{"formula": "Ru45Si30N25 as a non-crystalline solid", "case": "rapidly cooled from the liquid state", "xc": "GGA-PBEsol", "remark": "its elements have begun to separate, so it may depend on the cell's size; not fully relaxed; a learned potential made the glass", "ρ [g/cc]": 7.68}
{"formula": "P21/c Hf0.5Zr0.5O2 co-doped with 6.25% Gd and 3.12% Ge on the cation sublattice, charge-compensated by vacancies on 1.56% of O sites", "case": "zero external stress, random alloy modelled by one Zr15Hf14Gd2GeO63 SQS", "xc": "r2SCAN+rVV10", "ρ [g/cc]": 7.779, "effective polar phonon frequency ω_eff [cm⁻¹]": 340}